Calculated properties

Within GFN1-xTB (tight binding), zinc-blende InP (F-43m) (+1% biaxial strain in the (111) plane) is found to have a strain energy of 1.982 meV per atom and a ⟨σ∥⟩ (tension positive) of 1.192 GPa.
Within r2SCAN+D4, SiC (P3m1) (+0.75% biaxial strain in the (0001) plane) is found to have a strain energy of 2.008 meV per atom and a ⟨σ∥⟩ (tension positive) of 4.288 GPa.
Within LDA, zinc-blende AlP (+1.6% biaxial strain in the (110) plane) is found to have a strain energy of 5.794 meV per atom and a ⟨σ∥⟩ (tension positive) of 2.865 GPa.
Al2PSb (P3m1, trigonal) (-1.5% biaxial strain in the (0001) plane) was studied in PET-OMat-S (machine-learned potential), where its strain energy equals 4.623 meV per atom and its ⟨σ∥⟩ (tension positive) equals -1.995 GPa.
Within Stillinger-Weber (force field), zinc-blende CdSe (F-43m, cubic) (-0.8% biaxial strain in the (001) plane) is found to have a strain energy of 1.049 meV per atom and a ⟨σ∥⟩ (tension positive) of -0.767 GPa.
zinc-blende GaAs (F-43m, cubic) (+1.5% biaxial strain in the (111) plane) was studied in MS2, where its strain energy equals 5.460 meV per atom and its ⟨σ∥⟩ (tension positive) equals 2.384 GPa.
alpha-Ti (P63/mmc) (-0.8% biaxial strain in the (0001) plane) was studied in GFN1-xTB (tight binding), where its strain energy equals 1.920 meV per atom and its ⟨σ∥⟩ (tension positive) equals -2.233 GPa.
zinc-blende GaSb (+2% biaxial strain in the (001) plane) was studied in PBE+SOC, where its strain energy equals 5.161 meV per atom and its ⟨σ∥⟩ (tension positive) equals 1.407 GPa.